Calculated properties

## Ca$_2$Zn$_4$Al$_3$Ga (#21)
optB86b-vdW results
DOS near E$_F$ (about ±0.4 eV): 0.349 states/eV per atom

## Ga$_5$Al$_3$N$_7$Sb (#156)
DFT-LDA results
DOS near E$_F$ (about ±0.4 eV): 0.077 states/eV per atom

## TiO (P-6m2)
vdW-DF-cx results
DOS near E$_F$ (about ±0.4 eV): 0.099 states/eV per atom

## Pb$_6$S$_5$ (#12), +2% (001) biaxial strain, out-of-plane dimension fixed
GGA-PBEsol results
DOS near E$_F$ (about ±0.4 eV): 0.203 states/eV per atom
ΔE vs. the undeformed cell: 6.104 meV/atom
mean in-plane stress (negative in compression): 1.763 GPa